Computed values

Cu adatom on Cu(110), ε_biax = −3%
functional: transition-state theory on r²SCAN+rVV10
remark: not checked against measurements; the prefactor is assumed, and may be tenfold off
k_hop per path along the easiest direction (T = 25 °C): 2.8e+08 s⁻¹
k_hop per path along the easiest direction (T = 100 °C): 1.9e+09 s⁻¹
k_hop per path along the easiest direction (T = 250 °C): 1.7e+10 s⁻¹
k_hop per path along the easiest direction (T = 400 °C): 5.9e+10 s⁻¹